First-principles data

LiMnVF6 (P42nm)
functional: r2SCAN+U
shear modulus: 28.4 GPa
modulus of elasticity in tension: 75.8 GPa
lateral contraction ratio ν: 0.33
crystal density: 3.59 g/cm^3
bulk modulus: 75.4 GPa
Ranganathan–Ostoja-Starzewski anisotropy index: 1.3
experimental value: LiMnVF6 (trigonal, LiMnGaF6 type, P321): density 3.705 g/cm³ (X-ray density)

K$_6$SrBr$_8$ (Fm$\bar{3}$m, #225)
functional: r2SCAN+rVV10
V/N: 37.2 Å3/atom